r2SCAN run on H3NO6Sr2 [P-62m, no. 189], substitutional potassium on the strontium site, site fraction 1/4 finished: substitution energy = 5.7 eV
r²SCAN+D3(BJ)-ATM+SOC run on GaGeLaRh2 [I4mm, no. 107], substitutional zinc on the gallium site, site fraction 1/5 finished: substitution energy = 0.8 eV